Computed values

At the DFT-PBEsol level, Gd3TiO (#115) (remark: doubtful) shows a V/N of 21.4 A^3/atom.

At the PET-OMat-S+D3(BJ) (machine-learned potential) level, Al4Ge4Te3S (#6) shows a V/N of 26.5 A^3/atom.

At the DFT-r2SCAN level, ordered NaBr0.5I0.5 (#166) (P2/m-ordered, unlike-pair fraction 50%) shows a V/N of 29.7 A^3/atom.

According to DFT-r2SCAN, Ba2GeSe4 (#11) (biaxially strained by +1% in the (100) plane) has an orientationally averaged effective hole mass (harmonic average) of 0.512 mₑ, an energy relative to the unstrained structure of 0.764 meV per atom and an average in-plane normal stress (+ tensile, − compressive) of 0.419 GPa.

According to DFT-PBEsol, TiNb2Mn3 (#123) (+3.6% [001] uniaxial strain, lateral dimensions fixed) has a max. atomic spin moment m_s of 0.000 μ_B, an energy relative to the unstrained structure of 20.27 meV per atom and an axial stress under uniaxial loading (tensile positive) of 13.41 GPa.

At the AM05 level, V5CuCo4 (#123) (remark: doubtful: it includes the strain energy of another functional's geometry) shows an enthalpy of formation of -0.10 eV/atom.

At the DFT-HSE06 level, Ti2IrPtNi2Ga2 (#115) shows a computed E_gap of 0.00 eV.

At the MACE-MPA-0 (machine-learned potential) level, CoCu3 (I4/mmm) shows a C44 of 90.26 GPa, a ν_VRH of 0.319, a polycrystalline P-wave velocity of 4.984 km/s, a transverse elastic wave velocity in the polycrystal of 2.571 km/s and a Debye temperature Θ_D from the average sound velocity of 376.9 K.

At the PBEsol+D3(BJ) level, Ga7AlSe5S3 (P3m1) shows a computed smallest direct gap of 1.256 eV.

According to DFT-PBEsol, Fe3Co3Ni2 (#69) (with the lattice vectors of Fe3Co3Pd2) has a mean nearest-neighbour distance of 2.560 Å and a mean distance d_avg of the 12 nearest atoms from the Ni site of 2.566 Å.

According to DFT-PBEsol, Na4WO5 (#79) has a bulk modulus B of 44 GPa.

At the DFT-HSE06 level, Mn2AuCuN (P4/mmm) (remark: doubtful: it includes the strain energy of another functional's geometry) shows an enthalpy of formation of -0.19 eV/atom.